formula	symmetry	system	method	remark	result
Dy2O3	Ia-3	Nb on Dy's site, on the 8a site with 6 O neighbours at a mean 2.28 Å	r2SCAN	the spin is unsure	number of unpaired non-4f electrons (q = +2) 0.0; number of unpaired non-4f electrons (q = +1) 1; number of unpaired non-4f electrons (q = 0) 2; number of unpaired non-4f electrons (q = -1) 3
HfZrO4	Cmmm	Gd on Zr's site	r2SCAN	-	number of unpaired non-4f electrons (q = +1) 0.0